Calculated properties

We ran HSE06 on r2SCAN geometries on an O atom (bonded to 3 In and 1 Zn; 3.40 Å from the defect) at interstitial H (charge -1; as a hydroxyl; nearest metals In at 2.5 Å, In at 2.5 Å, In at 2.7 Å, Zn at 2.8 Å and Zn at 2.8 Å) in InGaZnO4 quenched into the amorphous state at 3 K ps⁻¹ (remark: such values missed their lab check; a learned potential made the glass; it may ionize in a larger cell; metals trap two of the electrons, and in HSE06 such forms are almost never as stable as charge +1; includes a lasting rearrangement of the glass) and found that its C_Q (e²qQ/h) of ¹⁷O is 2.23 MHz.